First-principles data

According to rev-vdW-DF2, the WBr2/W(110) adsorption system has a shortest bond between an W atom of the adsorbate and an W atom of the surface of 2.53 Å, a nearest-neighbour Br_ads–W_surf distance of 2.74 Å and an intra-adsorbate W–Br bond length of 2.50 Å.